DFT results

We ran r2SCAN with half a core hole on an O atom (neighbours Ga at 1.80 Å (which has 4 O), Zn at 1.90 Å (4 O), Zn at 2.01 Å (4 O); 1.72 Å from the defect) at an O vacancy (charge +2; the missing O was bonded to 1 In, 1 Ga and 1 Zn; nearest metals Zn at 1.7 Å, In at 2.3 Å, Ga at 2.3 Å, Ga at 3.3 Å and Zn at 3.5 Å) in underdense amorphous InGaZnO4 of density 4.75 g/cm³ (broadening of 1 eV, energy axis shifted so the ZnO peak matches experiment) (remark: such values missed their lab check; a learned potential made the glass) and found that its onset energy of the oxygen K-edge NEXAFS spectrum at the 0.25 Mb level is 531.74 eV, its centroid energy of the O K-edge absorption spectrum between 528 and 548 eV is 538.85 eV and its oxygen K-shell absorption peak energy Ep (only peak) is 535.1 eV.